First-principles data

When a surface O atom (bonded to 2 Ti, and to Mo of the adsorbate; 0.9 Å below the adsorbate-free surface's top heavy atom) beside intact adsorbed MoF6 on hydroxylated (001) surface of anatase TiO2 with 4.7 terminal OH groups per nm² (surface coverage 0.78 nm⁻²) is calculated with r2SCAN+rVV10 (remark: the real surface's full reconstruction is left out; at best metastable, as a reacted form is lower), the shortest bond length O-Ti is 2.03 Å, the longest bond length O-Ti is 2.14 Å and the bond length O-Mo (to the adsorbate) is 1.87 Å.